{"compound": "SrBi2Al2O7", "space_group": "I4/mmm", "method": "r2SCAN", "calculated density [g/cc]": 7.36, "atomization energy per atom [eV atom⁻¹]": 5.11}
{"compound": "TiNb3CuGe", "space_group": "C2", "method": "r2SCAN", "calculated density [g/cc]": 7.86, "formation energy with respect to competing phases [meV per atom]": 36, "atomization energy per atom [eV atom⁻¹]": 5.57, "N(E_F) [per eV per atom]": 0.64}
{"compound": "PbCu2O2", "space_group": "C2/c", "method": "r2SCAN", "calculated density [g/cc]": 8.09, "formation energy with respect to competing phases [meV per atom]": 13, "atomization energy per atom [eV atom⁻¹]": 4.03}
{"compound": "La2TcH6", "space_group": "Fm-3m", "method": "r2SCAN", "calculated density [g/cc]": 5.93, "atomization energy per atom [eV atom⁻¹]": 3.74, "N(E_F) [per eV per atom]": 0.491}
{"compound": "CsCl-type CaTl", "method": "r2SCAN", "calculated density [g/cc]": 7.08, "formation energy with respect to competing phases [meV per atom]": -66, "atomization energy per atom [eV atom⁻¹]": 2.61, "N(E_F) [per eV per atom]": 0.45}
{"compound": "InGeBr3", "space_group": "R3c", "method": "r2SCAN+rVV10", "calculated density [g/cc]": 4.27, "formation energy with respect to competing phases [meV per atom]": 197, "atomization energy per atom [eV atom⁻¹]": 2.84}
{"compound": "Ba3Pd2Bi2S", "space_group": "Cmcm", "method": "r2SCAN", "calculated density [g/cc]": 7.01, "formation energy with respect to competing phases [meV per atom]": 203, "atomization energy per atom [eV atom⁻¹]": 3.77, "N(E_F) [per eV per atom]": 0.34}
{"compound": "K2AuH2", "space_group": "I4/mmm", "method": "r2SCAN+rVV10", "calculated density [g/cc]": 3.41, "formation energy with respect to competing phases [meV per atom]": 62, "atomization energy per atom [eV atom⁻¹]": 2.30, "N(E_F) [per eV per atom]": 0.30}
{"compound": "Sn3Te2I2", "space_group": "R-3m", "method": "r2SCAN", "calculated density [g/cc]": 5.56, "formation energy with respect to competing phases [meV per atom]": 11, "atomization energy per atom [eV atom⁻¹]": 2.77}
{"compound": "Ba3HBr5", "space_group": "Amm2", "method": "r2SCAN+rVV10", "calculated density [g/cc]": 4.91, "formation energy with respect to competing phases [meV per atom]": 30, "atomization energy per atom [eV atom⁻¹]": 4.06}
{"compound": "Zn2AlTeCl5", "space_group": "P1", "method": "r2SCAN+rVV10", "calculated density [g/cc]": 3.14, "atomization energy per atom [eV atom⁻¹]": 3.08}
{"compound": "Na2PbBi", "space_group": "Fm-3m", "method": "r2SCAN+rVV10", "calculated density [g/cc]": 7.03, "formation energy with respect to competing phases [meV per atom]": 69, "atomization energy per atom [eV atom⁻¹]": 2.25, "N(E_F) [per eV per atom]": 0.45}
{"compound": "LiScCdP2", "space_group": "P3m1", "method": "r2SCAN+rVV10", "calculated density [g/cc]": 4.08, "atomization energy per atom [eV atom⁻¹]": 3.78}
{"compound": "LaPdP", "space_group": "P63/mmc", "method": "optB86b-vdW", "calculated density [g/cc]": 7.35, "formation energy with respect to competing phases [meV per atom]": -88, "N(E_F) [per eV per atom]": 0.18}
{"compound": "LiPF6", "space_group": "P21/c", "experimental value": "LiPF6 (R-3): density 2.84 g/cm³", "method": "r2SCAN+rVV10", "calculated density [g/cc]": 2.87, "formation energy with respect to competing phases [meV per atom]": 35, "atomization energy per atom [eV atom⁻¹]": 4.28}
{"compound": "NaCaCu2P2", "space_group": "P-3m1", "method": "r2SCAN", "calculated density [g/cc]": 3.77, "formation energy with respect to competing phases [meV per atom]": 11, "atomization energy per atom [eV atom⁻¹]": 3.65, "N(E_F) [per eV per atom]": 0.19}
{"compound": "K3Mg2Cl7", "space_group": "I4/mmm", "method": "r2SCAN+rVV10", "calculated density [g/cc]": 2.25, "formation energy with respect to competing phases [meV per atom]": 16, "atomization energy per atom [eV atom⁻¹]": 3.58}
{"compound": "MnVTe2", "space_group": "P-3m1", "method": "r2SCAN+rVV10", "calculated density [g/cc]": 6.43, "formation energy with respect to competing phases [meV per atom]": 6, "atomization energy per atom [eV atom⁻¹]": 3.94}
{"compound": "AgZn2InTe4", "space_group": "I-42m", "method": "r2SCAN+rVV10", "calculated density [g/cc]": 5.85, "formation energy with respect to competing phases [meV per atom]": 10, "atomization energy per atom [eV atom⁻¹]": 2.82}
{"compound": "LiGdReH6", "space_group": "R3m", "method": "r2SCAN", "calculated density [g/cc]": 6.79, "formation energy with respect to competing phases [meV per atom]": 81, "atomization energy per atom [eV atom⁻¹]": 3.39}
{"compound": "ScThB2N2", "space_group": "Amm2", "method": "r2SCAN", "calculated density [g/cc]": 7.54, "atomization energy per atom [eV atom⁻¹]": 6.62, "N(E_F) [per eV per atom]": 0.174}
{"compound": "Na3TlF6", "space_group": "R3", "method": "r2SCAN", "calculated density [g/cc]": 4.50, "atomization energy per atom [eV atom⁻¹]": 3.67}
{"compound": "HgIF", "space_group": "Pmmn", "method": "r2SCAN+D4", "calculated density [g/cc]": 7.09, "formation energy with respect to competing phases [meV per atom]": 16}
{"compound": "RaPdHgIn2", "space_group": "I4mm", "method": "r2SCAN+rVV10", "calculated density [g/cc]": 9.31, "formation energy with respect to competing phases [meV per atom]": 42, "atomization energy per atom [eV atom⁻¹]": 2.95, "N(E_F) [per eV per atom]": 0.66}